Computed values

crystal	symmetry	system	method	remark	largest shift of a host atom [Å]
rhombohedral CaGa2As2O7	R32, no. 155	neutral interstitial O, 36 atoms per supercell	r²SCAN	-	0.336
RhPt2B	Pmmn	neutral Pt vacancy, 32-atom cell	r²SCAN	-	0.177
Na2YAgI6	R3	neutral Na interstitial, 30-atom cell	r²SCAN	-	2.129
CaPdAs2	P21/m	neutral He interstitial, 32-atom cell	r²SCAN	-	0.521
monoclinic Ti8C4O3	C2/m, no. 12	neutral interstitial C, 30 atoms per supercell	r²SCAN	-	2.948
Cs3SO4F	P-43m	neutral O interstitial, 36-atom cell	r²SCAN	-	0.477
orthorhombic ordered AlP0.875As0.125	Amm2, no. 38	neutral interstitial As, 32 atoms per supercell	r²SCAN	-	0.664
Mg14GaSn	P4/mmm	neutral O interstitial, 32-atom cell	r²SCAN	-	0.094
hexagonal intermetallic Y6NiIn2	P-62m, no. 189	neutral interstitial Y, 27 atoms per supercell	r²SCAN	-	2.799
HFeO2	P1	neutral O interstitial, 32-atom cell	r²SCAN+rVV10	-	0.759
PbCl2	Fm-3m	neutral Pb interstitial, 24-atom cell	r²SCAN+rVV10	-	1.519
tetragonal barium cobalt silicide (BaCoSi)	P4/nmm, no. 129	neutral interstitial Ba, 24 atoms per supercell	GGA-PBEsol	-	0.398
triclinic Cd3Zn3S5Se	P1, no. 1	neutral interstitial Se, 24 atoms per supercell	r²SCAN	-	1.234
trigonal niobium tin platinum sulfide (NbSnPtS6)	P3m1, no. 156	neutral interstitial Sn, 36 atoms per supercell	r²SCAN+rVV10	-	0.601
triclinic strontium iridium palladium oxide (Sr2IrPdO6)	P-1, no. 2	neutral Li interstitial, 30 atoms per supercell	r²SCAN	-	0.172
Ba2ScTaO6	P4/mmm	neutral Ta interstitial, 30-atom cell	r²SCAN	-	2.885
orthorhombic rubidium manganese sulfide (Rb2Mn3S4)	Ibam, no. 72	neutral O interstitial, 36 atoms per supercell	r²SCAN	not the ground state	0.306
tetragonal intermetallic VFe2Ni	P4/mmm, no. 123	neutral H interstitial, 32 atoms per supercell	r²SCAN	doubtful	0.037
BaMnPtO6	P312	neutral H interstitial, 27-atom cell	r²SCAN	-	0.363
hexagonal intermetallic LaIr2Al3	P6/mmm, no. 191	neutral interstitial Al, 36 atoms per supercell	r²SCAN	-	1.150
D019 Co3Pt	P63/mmc	neutral B interstitial, 24-atom cell	GGA-PBEsol	-	0.147
tetragonal intermetallic FePd2Cu	P4/mmm, no. 123	neutral O interstitial, 32 atoms per supercell	GGA-PBEsol	-	0.287
orthorhombic yttrium germanide (Y5Ge3)	Fmmm, no. 69	neutral H interstitial, 32 atoms per supercell	r²SCAN	-	0.027
HfNbTi2O8	C222	neutral O interstitial, 36-atom cell	r²SCAN	-	1.299